{"compound": "Pt3Pd2Ge2", "space_group": "C2/m", "method": "r2SCAN meta-GGA", "interband ε2 (0.5 eV)": 58, "interband ε2 (0.75 eV)": 34, "interband ε2 (1 eV)": 25, "interband ε2 (1.25 eV)": 25, "interband ε2 (1.5 eV)": 21, "interband ε2 (2 eV)": 16}
{"compound": "Zn4MoZr", "space_group": "F-43m", "method": "r2SCAN meta-GGA", "interband ε2 (3 eV)": 23, "interband ε2 (5 eV)": 7.2}
{"compound": "Al5Mg3Sr4", "space_group": "P63/mmc", "method": "r2SCAN meta-GGA", "interband ε2 (3 eV)": 11, "interband ε2 (5 eV)": 3.3}
{"compound": "Mg4Ca5", "space_group": "C2/m", "method": "r2SCAN meta-GGA", "interband ε2 (0.5 eV)": 84, "interband ε2 (0.75 eV)": 40, "interband ε2 (1 eV)": 23, "interband ε2 (1.25 eV)": 15, "interband ε2 (1.5 eV)": 9.0, "interband ε2 (2 eV)": 6.0}